DFT results

a constant relaxation time in r2SCAN with spin-orbit coupling predicts that LaAlH6 in R-3m (temperature: 600, doping: 21) has a CRTA Seebeck coefficient α at an n-type doping level of 10²¹ cm⁻³ and 600 K of -127 μV K⁻¹ and a S (p-type, 10²¹ cm⁻³, 600 K, constant τ) of 130 μV K⁻¹.

a constant relaxation time in r2SCAN with spin-orbit coupling predicts that Ba2Cl6Mg in No. 225 (temperature: 600, doping: 21) has a CRTA Seebeck coefficient α at an n-type doping level of 10²¹ cm⁻³ and 600 K of -52 μV K⁻¹ and a S (p-type, 10²¹ cm⁻³, 600 K, constant τ) of 270 μV K⁻¹.

a constant relaxation time in r2SCAN with spin-orbit coupling predicts that Ba2AlNbO6 in Fm-3m (temperature: 600, doping: 21) has a CRTA Seebeck coefficient α at an n-type doping level of 10²¹ cm⁻³ and 600 K of -192 μV K⁻¹ and a S (p-type, 10²¹ cm⁻³, 600 K, constant τ) of 227 μV K⁻¹.

a constant relaxation time in r2SCAN with spin-orbit coupling predicts that Se4TaTl3 in No. 217 (temperature: 600, doping: 21) has a CRTA Seebeck coefficient α at an n-type doping level of 10²¹ cm⁻³ and 600 K of -124 μV K⁻¹ and a S (p-type, 10²¹ cm⁻³, 600 K, constant τ) of 152 μV K⁻¹.